First-principles data

AlIn<sub>2</sub>GaO<sub>6</sub> (space group #146), on the lattice of ScIn2GaO6; rSCAN; calculated band gap 2.20 eV
rock salt NZr, (001) in-plane biaxial strain of +3%; RPBE; density of states within about 0.2 eV of the Fermi level 0.360 states/eV per atom; mean Fermi velocity 9.400 10⁵ m/s; energy relative to the unstrained cell 34.87 meV/atom; mean in-plane stress, positive in tension 14.03 GPa